Simulation summary

RbKPb2Bi2 (Imm2) was studied in r2SCAN+rVV10, where its CIE L* equals 89, its colour parameter a* equals 0.00, its CIE 1976 b* coordinate equals 3 and its CIELAB chroma equals 4.
Within r2SCAN, NdPt4In (F-43m) is found to have a CIE L* of 81, a colour parameter a* of -3, a CIE 1976 b* coordinate of 1 and a CIELAB chroma of 4.
Within r2SCAN, Sc4Rh2PdAu (No. 166) is found to have a CIE L* of 71, a colour parameter a* of 13, a CIE 1976 b* coordinate of 18 and a CIELAB chroma of 23.
Within r2SCAN, NiRh7 (No. 225) is found to have a CIE L* of 92, a colour parameter a* of 0.00, a CIE 1976 b* coordinate of 3 and a CIELAB chroma of 3.
SrAg3Ga3 (No. 166) was studied in r2SCAN, where its CIE L* equals 87, its colour parameter a* equals -1, its CIE 1976 b* coordinate equals 2 and its CIELAB chroma equals 2.
Within r2SCAN, Hf3V4P4 (No. 71) is found to have a CIE L* of 78, a colour parameter a* of -1, a CIE 1976 b* coordinate of 4 and a CIELAB chroma of 4.
Y3Mg3Pt2Al (No. 189) was studied in r2SCAN, where its CIE L* equals 82, its colour parameter a* equals -2, its CIE 1976 b* coordinate equals 4 and its CIELAB chroma equals 5.
Within r2SCAN, Sc4Co3Ni (No. 123) is found to have a CIE L* of 72, a colour parameter a* of 1, a CIE 1976 b* coordinate of -3 and a CIELAB chroma of 3.
thorium hexaboride (ThB6) (No. 221) was studied in r2SCAN, where its CIE L* equals 61, its colour parameter a* equals 13, its CIE 1976 b* coordinate equals 0.00 and its CIELAB chroma equals 13.
NiCuZnAl (No. 99) was studied in r2SCAN, where its CIE L* equals 72, its colour parameter a* equals 13, its CIE 1976 b* coordinate equals -1 and its CIELAB chroma equals 14.
Sc3TiNb3N8 (No. 166) was studied in r2SCAN, where its CIE L* equals 63, its colour parameter a* equals 2, its CIE 1976 b* coordinate equals -7 and its CIELAB chroma equals 7.
Within r2SCAN, CaAu2Sb (No. 47) is found to have a CIE L* of 74, a colour parameter a* of -3, a CIE 1976 b* coordinate of 0.00 and a CIELAB chroma of 3.
Within r2SCAN, Mg3Zn2Ga2 (Immm) is found to have a CIE L* of 90, a colour parameter a* of -2, a CIE 1976 b* coordinate of 0.00 and a CIELAB chroma of 2.
Within r2SCAN, Ca2Pd3AuGa4 (P-4m2) is found to have a CIE L* of 89, a colour parameter a* of -1, a CIE 1976 b* coordinate of 8 and a CIELAB chroma of 8.
Ca4La2As3O2 (No. 139) was studied in r2SCAN, where its CIE L* equals 59, its colour parameter a* equals -3, its CIE 1976 b* coordinate equals -5 and its CIELAB chroma equals 6.
Hf6CN (No. 163) was studied in r2SCAN, where its CIE L* equals 76, its colour parameter a* equals -3, its CIE 1976 b* coordinate equals 1 and its CIELAB chroma equals 3.
Within r2SCAN, SrHg2In2 (No. 139) is found to have a CIE L* of 82, a colour parameter a* of -2, a CIE 1976 b* coordinate of 2 and a CIELAB chroma of 2.
Within r2SCAN, Pd8Sn (No. 139) is found to have a CIE L* of 84, a colour parameter a* of 0.00, a CIE 1976 b* coordinate of 4 and a CIELAB chroma of 4.
Mn2MoGa (No. 123) was studied in r2SCAN, where its CIE L* equals 76, its colour parameter a* equals -3, its CIE 1976 b* coordinate equals -1 and its CIELAB chroma equals 3.
Within r2SCAN, CrCo3Ni4 (No. 139) is found to have a CIE L* of 85, a colour parameter a* of 1, a CIE 1976 b* coordinate of 2 and a CIELAB chroma of 2.
Within r2SCAN, La4B3C4 (No. 10) is found to have a CIE L* of 61, a colour parameter a* of 1, a CIE 1976 b* coordinate of 3 and a CIELAB chroma of 3.
Within r2SCAN, CrNb2Se4 (C2/m) is found to have a CIE L* of 68, a colour parameter a* of 4, a CIE 1976 b* coordinate of 1 and a CIELAB chroma of 4.
Within r2SCAN, TiTaSn4 (No. 140) is found to have a CIE L* of 75, a colour parameter a* of 1, a CIE 1976 b* coordinate of 0.00 and a CIELAB chroma of 1.
Within r2SCAN, Gd4C2Br3 (No. 62) is found to have a CIE L* of 55, a colour parameter a* of 2, a CIE 1976 b* coordinate of -1 and a CIELAB chroma of 3.
Y2GaSi2 (P4/mbm) was studied in r2SCAN, where its CIE L* equals 79, its colour parameter a* equals -4, its CIE 1976 b* coordinate equals 2 and its CIELAB chroma equals 4.
W3RuIr2 (No. 123) was studied in r2SCAN, where its CIE L* equals 80, its colour parameter a* equals -1, its CIE 1976 b* coordinate equals -3 and its CIELAB chroma equals 4.
Within r2SCAN, Mg3AuGa3 (C2/m) is found to have a CIE L* of 85, a colour parameter a* of 1, a CIE 1976 b* coordinate of -3 and a CIELAB chroma of 3.
Within r2SCAN, TbNiIn (No. 189) is found to have a CIE L* of 78, a colour parameter a* of -3, a CIE 1976 b* coordinate of 3 and a CIELAB chroma of 5.
Cu12Al3Si (No. 123) was studied in r2SCAN, where its CIE L* equals 79, its colour parameter a* equals 14, its CIE 1976 b* coordinate equals 5 and its CIELAB chroma equals 15.
Within r2SCAN, YIrB (No. 187) is found to have a CIE L* of 71, a colour parameter a* of -3, a CIE 1976 b* coordinate of 2 and a CIELAB chroma of 4.
Within r2SCAN, Zr3RuS6 (No. 148) is found to have a CIE L* of 61, a colour parameter a* of 1, a CIE 1976 b* coordinate of -1 and a CIELAB chroma of 2.
Within r2SCAN+rVV10, Ti2IrTe6 (No. 12) is found to have a CIE L* of 69, a colour parameter a* of 3, a CIE 1976 b* coordinate of 0.00 and a CIELAB chroma of 3.